With ωB97X-D3(BJ), we obtain for the gas-phase ligand exchange MoBr4 + AlI3 → MoBr3I + AlBrI2 a Mo-Br distance (reacting bond in the first reactant) of 2.36 Å, a Mo-Br Mayer bond order (reacting bond in the first reactant) of 1.17, a Hirshfeld charge on the Mo in the first reactant of 0.49 e, a Al-I distance (reacting bond in the second reactant) of 2.43 Å, a Al-I Mayer bond order (reacting bond in the second reactant) of 1.29 and a Hirshfeld charge on the Al in the second reactant of 0.35 e.